First-principles data

Formula; System; Functional; Remark; Result
outward diffusion of C at the Si-terminated CoSi2(111) surface; 2.0 C atoms/nm², from its most stable site up to 2.58 Å deep to that on the surface; BEEF-vdW on rescaled rev-vdW-DF2 geometries; "not checked against measurements; the thin clean slab is slightly more stable with its upper planes slid"; overall barrier height excluding zero-point energy 0.32 eV
Si(110) surface covered with adsorbed hydrogen; reaction GeH3(g) + H* → GeH4(g) (abstraction by a radical) at a surface Si atom, lateral cell area of 1.25 nm²; HSE06-D3(BJ)//r2SCAN+rVV10 with a ωB97M-V cluster correction; "r2SCAN+rVV10 missed its lab check on barriers; no saddle was found"; energetic span of the reaction path, desorption included (largest rise from any state to a later one) 0.21 eV
Rh(111) with its terrace covered by 4.0 Br per nm²; etch step *RhBr + *Br → RhBr2(g) (the Rh is an adatom, and takes Br from the terrace), A = 0.99 nm² per surface cell; r2SCAN+rVV10; "not checked against measurements; a higher saddle may lie on the way; another form of the site takes a further ligand with no barrier; r2SCAN+rVV10's magnetism here may be an artefact; the open-shell product is less sure"; effective barrier including desorption, defined as the largest rise from any state to a later state 4.59 eV
inward migration of oxygen at the Al/Ni-terminated (110) surface of NiAl; most weakly bound atom of a 10.0 atoms/nm² O adlayer (7 per cell), the rest remaining adsorbed, from its most stable subsurface site within 2.15 Å of the surface to its most stable site at a depth of 2.15–4.3 Å; BEEF-vdW on rescaled rev-vdW-DF2 geometries; not checked against measurements; overall barrier height excluding zero-point energy 1.46 eV